B-type Sc2O3 (C2/m), Pt substituting for Sc (site 3 of 3), 1 in 12; PBEsol; net spin moment of the cell 1 μB; largest spin moment on one atom 0.470 μB
monoclinic Na2In2SiS6 (Cc), I replacing S (site 1 of 6), 1 of 24 replaced; r2SCAN; net spin moment of the cell 1 μB; largest spin moment on one atom 0.250 μB
triclinic Rb3RhF6 (P-1), neutral Rb vacancy (7-fold site), periodic cell with 30 atoms; r2SCAN; net spin moment of the cell 1 μB; largest spin moment on one atom 0.323 μB
rhombohedral Al6C3N2 (R-3m), Fe replacing Al (next to 3 C), 1 of 24 replaced; LDA (remark: doubtful: the moment doesn't fit the electron count, so bands are partly filled on this k-mesh); net spin moment of the cell 3.889 μB; largest spin moment on one atom 2.690 μB